First-principles data

formula & space group & case & theory & remark & isotropic ²⁷Al HFCC [MHz] & ²⁷Al anisotropic hyperfine constant b (A∥ = a + 2b) [MHz] \\
\hline
alpha-Al2O3 & R-3c & Sb on Al's site, charge -3, spin 1/2, about C1 symmetry, nucleus: Al with 6 O at 1.86 to 2.06 Å, 2.75 Å from the atom with the most spin & HSE06 & this charge is never the stable one; the isotropic part lacks core polarization & 97.1 & 8.28 \\
wurtzite aluminum nitride & P6₃mc, hexagonal & V(N) center, charge 0, spin 1/2, about Cs symmetry, nucleus: Al with 3 N at 1.88 to 1.90 Å, with the most spin & r2SCAN on HSE06 geometries & the isotropic part lacks core polarization & 207 & 15.6 \\